Computed values

amorphous HfO₂ on single-layer MoS₂, Mo atom (bonded to 5 S at 2.35 to 2.40 Å; 2.4 Å from the defect's centre; 3.0 Å into the monolayer MoS2 from the other interface) at an S vacancy (charge -1; spin moment 1 μB; 1.5 Å into the monolayer MoS2 from the interface) in a stack by HSE06 on HSE06+D3(BJ) geometries (remark: one small model of the interface) -> q_IAO(Mo) in the ground state 0.35 e
Mo-doped Σ9 (221)[11̄0] symmetric tilt grain boundary of fcc Ir, A = 0.89 nm² per solute by PBEsol (remark: the same calculation in r2SCAN missed its lab check) -> ΔE_seg for the most stable segregation site, bulk Ir substitutional reference (negative = attractive) -0.19 eV
added Sb atom in a-Ru₈₀P₂₀, largest interstitial voids as initial sites, relaxed, arithmetic mean over sites by r2SCAN (remark: a learned potential made the glass) -> Bader partial charge of antimony at rest, not at the saddle point 0.48 e, atomic volume of Sb at its relaxed site from Bader analysis 16.9 Å3, magnetic moment of Sb at its equilibrium site 0 μB, shortest interatomic distance from Sb after relaxation 2.58 angstrom
bare Si(100), with buckled dimers (p(2×2)), O atom (in O4Ru; bonded to Ru, and to Si of the surface; O-Ru 2.04 Å, O-surface Si 1.60 Å; one of 2 alike) of reacted RuO4 (inserted into a surface Si-Si bond), coverage 0.85 per nm² by PBEsol ΔSCF on r²SCAN+rVV10 geometries (remark: its lab check passed, but had no case like this; other products may be lower) -> binding energy E_b of the oxygen 1s level with respect to the vacuum level of the surface without adsorbates (calibrated to one measured line) 534.77 eV